1. NaCl-type GaTe, substitutional Cd impurity at the Ga site, 1 in every 16 substituted: GGA-PBEsol DOS within ~0.4 eV of EF 0.368 states/eV per atom
2. O₂Pu [Fm3̄m], substitutional P impurity at the O site, dopant: P, 12.5%: GGA-PBEsol (remark: doubtful) DOS within ~0.4 eV of EF 1.317 states/eV per atom, spin polarisation of the electronic states near the Fermi level 96.71 %
3. RhY₃Zn₂ [P4/mmm], neutral Zn antisite on the Y site (14-fold site), 24-atom supercell: GGA-PBEsol DOS within ~0.4 eV of EF 0.695 states/eV per atom
4. Ni₉Sc₂Ti [P4/mmm]: r²SCAN+rVV10 DOS within ~0.4 eV of EF 0.833 states/eV per atom
5. Sr2Cu4ZnSi3 [C222]: HSE DOS within ~0.4 eV of EF 0.315 states/eV per atom
6. InMgRh₂ [P4/mmm]: rev-vdW-DF2 DOS within ~0.4 eV of EF 0.384 states/eV per atom
7. cubic Laves phase Cr₂Zr: LAK DOS within ~0.4 eV of EF 0.770 states/eV per atom
8. CaSiZn [P6₃/mmc], neutral Zn vacancy, 54-atom supercell: r²SCAN+D3(BJ) DOS within ~0.4 eV of EF 0.160 states/eV per atom
9. orthorhombic LaTiO3 [Pnma], H substituting for O (4-fold site), 1 in 24: r²SCAN DOS within ~0.4 eV of EF 0.461 states/eV per atom
10. Ba2CoPtO6 [Fm-3m]: r²SCAN+rVV10 (remark: not the ground state) DOS within ~0.4 eV of EF 0.498 states/eV per atom, spin polarisation of the electronic states near the Fermi level -91.20 %, maximum spin magnetic moment on a single atom 2.959 Bohr magnetons
11. MoTa₇ [Pmmm], substitutional W impurity at the Ta site (site 4 of 5), 1 in every 28 substituted: GGA-PBEsol DOS within ~0.4 eV of EF 1.122 states/eV per atom
12. B₂CNp [R3̄m], neutral C antisite on the B site, 24-atom supercell: GGA-PBEsol DOS within ~0.4 eV of EF 1.276 states/eV per atom, spin polarisation of the electronic states near the Fermi level 70.34 %, net μ_spin per cell 18.75 Bohr magnetons, maximum spin magnetic moment on a single atom 2.823 Bohr magnetons